Zr4CAs4 (I4/mmm), -3.6% biaxial strain in the (001) plane, other dimensions held; DFT (PBEsol); frequency of the lowest Γ-point optical mode (negative values denote imaginary frequencies) -93.70 cm^-1
rhombohedral GeSnSTe (R3m, no. 160); DFT (PBE); frequency of the lowest Γ-point optical mode (negative values denote imaginary frequencies) 58.55 cm^-1
rock-salt TiN (Fm-3m), +4.5% shear strain between [001] and [110]; r2SCAN meta-GGA; frequency of the lowest Γ-point optical mode (negative values denote imaginary frequencies) 513.5 cm^-1
monoclinic CoPtPdNi (Pm, no. 6); EAM (force field); frequency of the lowest Γ-point optical mode (negative values denote imaginary frequencies) 76.05 cm^-1
tetragonal HgZn3S4 (P-4m2, no. 115), (001) plane strained biaxially by -1.2%; CHGNet 0.3.0 (machine-learned potential); frequency of the lowest Γ-point optical mode (negative values denote imaginary frequencies) 20.35 cm^-1
dhcp aluminium (P63/mmc, no. 194), (0001) plane strained biaxially by +2%; DFT (PBE); frequency of the lowest Γ-point optical mode (negative values denote imaginary frequencies) 82.90 cm^-1
tetragonal Co2ZrSi2 (I4/mmm, no. 139), -1.5% [110] uniaxial strain; SevenNet-0 (machine-learned potential); frequency of the lowest Γ-point optical mode (negative values denote imaginary frequencies) 130.8 cm^-1
MoSSe, atomically thin sheet; SevenNet-0 (machine-learned potential); frequency of the lowest Γ-point optical mode (negative values denote imaginary frequencies) 149.1 cm^-1
trigonal Li2FeO2 (P-3m1, no. 164); MACE-MPA-0 (machine-learned potential); frequency of the lowest Γ-point optical mode (negative values denote imaginary frequencies) 184.3 cm^-1
cubic WNi2Al (Fm-3m, no. 225); PW91; frequency of the lowest Γ-point optical mode (negative values denote imaginary frequencies) 144.4 cm^-1
orthorhombic SnSi3O8 (Immm, no. 71); r2SCAN+D3(BJ)-ATM; frequency of the lowest Γ-point optical mode (negative values denote imaginary frequencies) 64.73 cm^-1
orthorhombic boron thiophosphate (I222, no. 23), (001) plane strained biaxially by +3.6%; rev-vdW-DF2; frequency of the lowest Γ-point optical mode (negative values denote imaginary frequencies) 82.92 cm^-1